With a model fitted to full electron-phonon transport (PBEsol, on bands fitted to HSE06's), we obtain for InGeO$_3$ (No. 12) (carriers: electrons) a best power factor with electrons, as a mean over directions, by a model fitted to full matrix elements of 6.6 μW/(cm K²).
Calculations on walstromite (BaCa$_2$Si$_3$O$_9$) with HSE06 yield a lattice thermal conductivity in HSE06 at 300 K in the best direction of 2.28 W/(m K).